Computed values

* Hf2Zn3Al3 [Pmmm]: mTASK density of states within about 0.4 eV of the Fermi level 0.242 states/eV per atom
* Hf2MoPt [Fm-3m], Zr on the Hf site, 6.25% Zr: revTPSS density of states within about 0.4 eV of the Fermi level 0.419 states/eV per atom
* HfTi4NbN6 [P3m1], neutral N vacancy (site 5 of 6), 48-atom cell: DFT (r2SCAN) density of states within about 0.4 eV of the Fermi level 0.406 states/eV per atom
* famatinite-type Cu3AsSe4, vanadium on the Cu site (site 2 of 2), 6.67% V: DFT (PBEsol) density of states within about 0.4 eV of the Fermi level 0.384 states/eV per atom
* Ti3Cr3CN5 [P3m1], neutral Cr vacancy (site 3 of 3), 48-atom cell: DFT (r2SCAN) (remark: not the ground state) density of states within about 0.4 eV of the Fermi level 0.417 states/eV per atom, spin polarisation near the Fermi level 44.03 %, net spin moment of the cell 28.43 μB, largest spin moment on one atom 2.559 μB
* Zr2Ti2Zn2GaSi [C222]: vdW-DF3-opt2 density of states within about 0.4 eV of the Fermi level 0.716 states/eV per atom
* ScCo4Zn [F-43m], Al on the Zn site, 1 in 4: BEEF-vdW density of states within about 0.4 eV of the Fermi level 1.126 states/eV per atom, spin polarisation near the Fermi level -58.52 %, net spin moment of the cell 18.2 μB, largest spin moment on one atom 1.300 μB
* ordered SrMg0.5Zn0.5 [P4/mmm]: r2SCAN+D3(BJ) density of states within about 0.4 eV of the Fermi level 0.756 states/eV per atom
* Pd2Si [P31m], Co on the Pd site (4-fold site), 1 in 18: MS0 density of states within about 0.4 eV of the Fermi level 0.288 states/eV per atom
* SnZr2MoS8 [C2/m], neutral native Zr interstitial, 24-atom cell: GFN1-xTB (tight binding) density of states within about 0.4 eV of the Fermi level 0.823 states/eV per atom
* VW3 [Fm-3m], neutral W vacancy (next to 8 W), 32-atom cell: DFT (PBEsol) density of states within about 0.4 eV of the Fermi level 0.590 states/eV per atom
* Ti4ZnInN2 [P-6m2], C on the N site, 1 in 8: DFT (r2SCAN) density of states within about 0.4 eV of the Fermi level 0.437 states/eV per atom
* Hf2GeAs3 [P-4m2]: hybrid DFT (HSE06) density of states within about 0.4 eV of the Fermi level 0.246 states/eV per atom
* Fe2Rh4Pt3 [C2/m]: DFT (LDA) (remark: not the ground state) density of states within about 0.4 eV of the Fermi level 1.323 states/eV per atom, spin polarisation near the Fermi level 4.60 %, largest spin moment on one atom 2.674 μB
* Y4Ga2O [I4/mmm], neutral Ga vacancy, 35-atom cell: hybrid DFT (HSE06) density of states within about 0.4 eV of the Fermi level 0.368 states/eV per atom
* NiTeO2 [R-3m], neutral antisite Te on the Ni sublattice, 32-atom cell: DFT (PBEsol) density of states within about 0.4 eV of the Fermi level 0.308 states/eV per atom, spin polarisation near the Fermi level 14.05 %, largest spin moment on one atom 1.446 μB
* θ-Al2Cu [I4/mcm]: MS1 density of states within about 0.4 eV of the Fermi level 0.332 states/eV per atom
* LaAl3Si [I4mm], neutral La vacancy, 25-atom cell: r2SCAN+rVV10 density of states within about 0.4 eV of the Fermi level 0.421 states/eV per atom
* Hf2NbC3 [I4/mmm], neutral antisite Nb on the Hf sublattice, 30-atom cell: DFT (PBEsol) density of states within about 0.4 eV of the Fermi level 0.262 states/eV per atom
* Nb6FeSn [Pm-3], Pb substituting for Sn, 1 in 4: DFT (r2SCAN) (remark: doubtful: the cells may be in different spin or electronic states, so their differences needn't come from the stated change) density of states within about 0.4 eV of the Fermi level 0.930 states/eV per atom
* La2Ni9Si [Cmmm], Y substituting for La, 1 in 6: DFT (PBEsol) density of states within about 0.4 eV of the Fermi level 0.934 states/eV per atom
* Ni2Zr3Ge4 [C2/m]: mBEEF density of states within about 0.4 eV of the Fermi level 0.471 states/eV per atom
* PtSeS [P3m1]: rev-vdW-DF2 density of states within about 0.4 eV of the Fermi level 0.225 states/eV per atom, energy of mixing from PtSe2 and PtS2 in the P-3m1 structure 11.59 meV/atom
* Pt2CuAl [P4/mmm], Sb on the Al site, 1 in 8: hybrid DFT (HSE06) density of states within about 0.4 eV of the Fermi level 0.186 states/eV per atom
* Ti2AlN [P6_3/mmc], P on the N site, 1 in 8: BEEF-vdW density of states within about 0.4 eV of the Fermi level 0.469 states/eV per atom
* Ti5In2 [C2/m], Tl on the In site, 1 in 8: DFT (LDA) density of states within about 0.4 eV of the Fermi level 1.194 states/eV per atom
* FeAl3Si2 [I4cm], Mn on the Fe site, 1 in 4: hybrid DFT (HSE06) density of states within about 0.4 eV of the Fermi level 0.191 states/eV per atom
* Zr8C3N4 [C2/m], neutral C vacancy (site 1 of 2), 30-atom cell: hybrid DFT (HSE06) density of states within about 0.4 eV of the Fermi level 0.244 states/eV per atom
* La2Pt4NiGa3 [P-4m2]: HISS density of states within about 0.4 eV of the Fermi level 0.393 states/eV per atom
* inverse Heusler Mn2CoGa, Re on the Mn site (next to 4 Co and 4 Mn), 1 in 16: GAM density of states within about 0.4 eV of the Fermi level 0.760 states/eV per atom, spin polarisation near the Fermi level -29.21 %, net spin moment of the cell 58.46 μB, largest spin moment on one atom 3.441 μB
* WTiMo2S8 [P3m1], neutral S vacancy (site 7 of 8), 36-atom cell: r2SCAN+D3(BJ) density of states within about 0.4 eV of the Fermi level 0.187 states/eV per atom
* Ti6CuGa2 [P-62m], Mg on the Ti site (12-fold site), 1 in 18: DFT (PBEsol) density of states within about 0.4 eV of the Fermi level 1.092 states/eV per atom